{"compound": "amorphous InGaZnO4", "system": "reaction Zn-O + H2S → Zn-SH + H-O of one molecule with one Zn-O bond, at one 1.97 Å bond picked for a low transition state and for a low product, with the attacked Zn bonded to 4 O, and the leaving O to 2 Zn and 2 In at angles of 84°, 113° and 166° to the bond, with the molecule beside it, before it reacts", "method": "r2SCAN+rVV10", "remark": "a learned potential made the glass; other bonds change too", "partial charge of the attacked zinc from Bader analysis [e]": 1.28, "QTAIM charge of the leaving O atom [e]": -1.28, "AIM charge on the sulfur atom from the reactant molecule [e]": 0.01, "q_Bader(transferred H) [e]": -0.01}
{"compound": "Ni3Si (trinickel silicide)", "space_group": "Pm-3m, #221", "system": "interstitial I (I(i)), another low site, I takes a site of Si and pushes that atom out, I next to 12 Ni, host Si/Ni displaced off the lattice sites, 0.02 Å from the nearest ideal Si site", "method": "r2SCAN meta-GGA", "remark": "rough, from a coarse k-mesh", "relaxation volume ΔV_rel [Å^3]": 32.1}